At the r2SCAN + transition-state theory level, H_i in amorphous InGaZnO4 with a low mass density of 5.24 g/cm³ (168-atom sample no. 8) (remark: a learned potential made the glass; the activation energy is too high, to judge by measurements) shows a log₁₀(D / cm² s⁻¹) in charge state +1 at 100 °C of -22.1, a log₁₀(D / cm² s⁻¹) in charge state +1 at 200 °C of -17.8, a log₁₀(D / cm² s⁻¹) in charge state +1 at 300 °C of -15.0 and a log₁₀(D / cm² s⁻¹) in charge state +1 at 400 °C of -13.1.